DFT results

At the PBEsol level, the (110) surface of Pt5Al (space group C2/m) (10.9 Å film) shows a γ_surf of 2.11 J/m^2.
According to TM, the Cu_Rh defect (next to 1 P) in Rh2Ni2AsP (space group P4mm, #99) (1 in 8) (remark: doubtful: the cell isn't fully relaxed) has a DOS near EF (about ±0.4 eV) of 0.381 states/eV per atom.